Calculated properties

* orthorhombic Mg3Ag2Ga3 (space group Cmcm, No. 63): r2SCAN meta-GGA unscreened Drude plasma energy 5.50 eV, smallest eigenvalue of the unscreened plasma frequency tensor 5.12 eV, energy of the lowest plasmon mode 12.21 eV, negative of the ratio of the real to the imaginary part of the permittivity at 633 nm 0.51, solar energy absorption of an opaque layer 26 %, VLT (10 nm film) 18 %
* monoclinic Zr2V3Si4 (space group P21/c, No. 14): r2SCAN meta-GGA unscreened Drude plasma energy 2.79 eV, smallest eigenvalue of the unscreened plasma frequency tensor 2.60 eV, energy of the lowest plasmon mode 19.16 eV, solar energy absorption of an opaque layer 46 %, VLT (10 nm film) 27 %, width of the hyperbolic region 0.00 eV
* orthorhombic La2CuAg2 (space group Amm2, No. 38): r2SCAN meta-GGA unscreened Drude plasma energy 3.86 eV, smallest eigenvalue of the unscreened plasma frequency tensor 3.62 eV, energy of the lowest plasmon mode 10.88 eV, negative of the ratio of the real to the imaginary part of the permittivity at 633 nm 0.93, solar energy absorption of an opaque layer 35 %, VLT (10 nm film) 43 %
* tetragonal LaSc2Al3 (space group P4/mmm, No. 123): r2SCAN meta-GGA unscreened Drude plasma energy 3.27 eV, smallest eigenvalue of the unscreened plasma frequency tensor 2.09 eV, energy of the lowest plasmon mode 13.36 eV, negative of the ratio of the real to the imaginary part of the permittivity at 633 nm 0.12, solar energy absorption of an opaque layer 40 %, VLT (10 nm film) 18 %
* Ag5Zn2Ga2 (space group P-1): r2SCAN meta-GGA unscreened Drude plasma energy 7.07 eV, smallest eigenvalue of the unscreened plasma frequency tensor 6.50 eV, energy of the lowest plasmon mode 9.59 eV, negative of the ratio of the real to the imaginary part of the permittivity at 633 nm 1.2, solar energy absorption of an opaque layer 20 %, VLT (10 nm film) 21 %
* Cr2CoB2 (space group Cmmm): r2SCAN meta-GGA unscreened Drude plasma energy 3.63 eV, smallest eigenvalue of the unscreened plasma frequency tensor 2.90 eV, energy of the lowest plasmon mode 23.74 eV, solar energy absorption of an opaque layer 45 %, VLT (10 nm film) 19 %, width of the hyperbolic region 0.00 eV
* orthorhombic Y3Pt4Si4 (space group Immm, No. 71): r2SCAN meta-GGA unscreened Drude plasma energy 3.02 eV, smallest eigenvalue of the unscreened plasma frequency tensor 2.22 eV, energy of the lowest plasmon mode 17.59 eV, solar energy absorption of an opaque layer 54 %, VLT (10 nm film) 24 %, width of the hyperbolic region 0.00 eV
* orthorhombic LaY3Te4 (space group Cmmm, No. 65): r²SCAN+rVV10 unscreened Drude plasma energy 5.31 eV, smallest eigenvalue of the unscreened plasma frequency tensor 5.25 eV, energy of the lowest plasmon mode 15.73 eV, negative of the ratio of the real to the imaginary part of the permittivity at 633 nm 0.57, solar energy absorption of an opaque layer 44 %, VLT (10 nm film) 76 %
* cubic Ca3YAu4 (space group Im-3m, No. 229): r2SCAN meta-GGA unscreened Drude plasma energy 6.22 eV, energy of the lowest plasmon mode 11.01 eV, negative of the ratio of the real to the imaginary part of the permittivity at 633 nm 0.99, solar energy absorption of an opaque layer 32 %, VLT (10 nm film) 60 %, average interband dielectric loss factor ε″ over the 800–2500 nm band 7.6
* tetragonal Sc2Ni9Cu (space group P4/mmm, No. 123): r2SCAN meta-GGA unscreened Drude plasma energy 3.70 eV, smallest eigenvalue of the unscreened plasma frequency tensor 2.62 eV, energy of the lowest plasmon mode 10.86 eV, negative of the ratio of the real to the imaginary part of the permittivity at 633 nm 0.27, solar energy absorption of an opaque layer 38 %, VLT (10 nm film) 20 %
* monoclinic Li2AuCd2 (space group C2/m, No. 12): r2SCAN meta-GGA unscreened Drude plasma energy 7.17 eV, smallest eigenvalue of the unscreened plasma frequency tensor 6.01 eV, energy of the lowest plasmon mode 7.74 eV, negative of the ratio of the real to the imaginary part of the permittivity at 633 nm 1.9, solar energy absorption of an opaque layer 20 %, VLT (10 nm film) 42 %
* monoclinic CuTaNbTe4 (space group Pm, No. 6): r2SCAN meta-GGA unscreened Drude plasma energy 2.16 eV, smallest eigenvalue of the unscreened plasma frequency tensor 1.34 eV, energy of the lowest plasmon mode 18.15 eV, solar energy absorption of an opaque layer 60 %, VLT (10 nm film) 41 %, width of the hyperbolic region 0.00 eV